Computed values

Task: estimate the PBEsol result for In5Cl9 (R-3c) (-1.2% biaxial strain in the (0001) plane).
Answer: strain energy 1.161 meV/atom and direction-averaged in-plane stress σ_ip (positive for tension) -0.500 GPa

Q: What does CHGNet 0.3.0 (machine-learned potential) give for the lead hafnium tin oxide Pb2HfSnO6 (Pmm2) ((001) biaxial strain, ε = +1.2%)?
A: The strain energy is 2.336 meV/atom and the direction-averaged in-plane stress σ_ip (positive for tension) is 2.179 GPa.

Q: What does MACE-MPA-0 (machine-learned potential) give for the hafnium molybdenum nitride HfMoN2 (P3m1) ((0001) biaxial strain, ε = -1.6%)?
A: The strain energy is 7.558 meV/atom and the direction-averaged in-plane stress σ_ip (positive for tension) is -7.205 GPa.

Task: estimate the MACE-MPA-0 (machine-learned potential) result for the magnesium cadmium zinc oxide MgCd3Zn4O8 (P3m1) ((0001) biaxial strain, ε = -1%).
Answer: strain energy 1.348 meV/atom and direction-averaged in-plane stress σ_ip (positive for tension) -1.558 GPa

Task: estimate the LDA result for the indium gallium antimonide InGa4Sb5 (R3m) (-1% [0001] uniaxial strain).
Answer: strain energy 0.865 meV/atom and uniaxial stress (tension positive) -0.898 GPa

Q: What does PET-OMat-S (machine-learned potential) give for Hf2Zr3N5 (C2/m) (-1.2% biaxial strain in the (010) plane)?
A: The strain energy is 4.996 meV/atom and the direction-averaged in-plane stress σ_ip (positive for tension) is -5.598 GPa.

Task: estimate the PBEsol result for SnGe2SiO8 (C2) ((100) biaxial strain, ε = +1.5%).
Answer: strain energy 0.362 meV/atom and direction-averaged in-plane stress σ_ip (positive for tension) 0.544 GPa

Q: What does MACE-MPA-0 (machine-learned potential) give for the potassium tantalum niobium oxide K3TaNb2O9 (Cmmm) ((001) biaxial strain, ε = +0.8%)?
A: The strain energy is 2.024 meV/atom and the direction-averaged in-plane stress σ_ip (positive for tension) is 3.003 GPa.